First-principles data

PBEsol ΔSCF on r2SCAN+rVV10 geometries predicts that a surface Al atom (bonded to 6 Al, and to F of the adsorbate; 0.4 Å above the adsorbate-free surface's top heavy atom; one of 2 alike) beside reacted MoF6 (split into F4Mo (on Al) and 2 × F (on Al)) on pristine aluminum (111) substrate (coverage 0.91 per nm²) (remark: its lab check passed, but had no case like this; other products may be lower) has a BE(Al 2p3/2) relative to the Fermi edge with single-line experimental calibration of 73.27 eV and an Al 2p3/2 core-level shift with respect to the substrate line of 0.62 eV.

collision-limit rate theory on PBE0-D3(BJ)//ωB97X-D3(BJ) gives the gas-phase protolysis In(CH3O)Cl2 + CH3OH → In(CH3O)2Cl + HCl (remark: the same calculation in ωB97M-V missed its lab check on rates; no saddle was found, and the real rate may be far lower) a log10 of an upper limit on the rate constant (cm³ molecule⁻¹ s⁻¹) at 100 °C in the high-pressure limit of -22.6, a log10 of an upper limit on the rate constant (cm³ molecule⁻¹ s⁻¹) at 200 °C in the high-pressure limit of -20.0, a log10 of an upper limit on the rate constant (cm³ molecule⁻¹ s⁻¹) at 300 °C in the high-pressure limit of -18.3 and a log10 of an upper limit on the rate constant (cm³ molecule⁻¹ s⁻¹) at 400 °C in the high-pressure limit of -17.1.